Computed values

Al2GaInSb4 (#115); LAK; computed minimum direct band gap: 0.784 eV
TiV3 (#65); optB88-vdW; density of states N(E) averaged over approximately E_F ± 0.4 eV: 1.668 states/eV per atom
AlAuO2 (#33); M06-SX; computed minimum direct band gap: 2.498 eV
CGePb8 (#160); PBEsol; formation enthalpy: 0.68 eV atom⁻¹
MgCd4Te5 (I-4m2), -3% biaxial strain in the (001) plane; HSE06; lattice parameter along the a axis: 4.491 Å; cell length c: 33.92 Å; density ρ: 5.398 g/cc; avg. NN distance r_NN: 2.809 Å; minimum first-shell distance around Te: 2.783 Å; largest Te–ligand distance in the first coordination shell: 2.825 Å
Cu6SbSn (#225), in the Rh6SnSb lattice; r2SCAN; density of states N(E) averaged over approximately E_F ± 0.2 eV: 0.283 states/eV per atom
As2BiLu3 (#164); PBEsol; density of states N(E) averaged over approximately E_F ± 0.2 eV: 0.253 states/eV per atom; G_Hill: 46.07 GPa; VRH Young's modulus: 115.4 GPa; single-crystal elastic constant C11: 131.4 GPa; single-crystal elastic constant C12: 38.78 GPa; single-crystal elastic constant C13: 59.13 GPa
silver indium telluride (#166); PBEsol; density ρ: 7.617 g/cc; avg. NN distance r_NN: 2.939 Å; lattice parameter along the a axis: 4.199 Å; cell length c: 20.47 Å; average nearest-neighbor distance at the 6-coordinate In site: 3.017 Å; vs observed: AgInTe2 (chalcopyrite, I-42d): density 6.12 g/cm³ (X-ray)
GaHgSe2 (#166); PET-OMAD-S (machine-learned potential); cell volume per atom: 21.2 Å^3/atom
SrNiIn3 (Fmm2); MACE-MPA-0 (machine-learned potential); cell volume per atom: 25.3 Å^3/atom
Ni3W4 (#191); BLYP; density of states N(E) averaged over approximately E_F ± 0.2 eV: 1.138 states/eV per atom
O8PtSSe (#8), (010) biaxial strain, ε_∥ = +1.6%, ε_⊥ = 0; rVV10; computed minimum direct band gap: 1.755 eV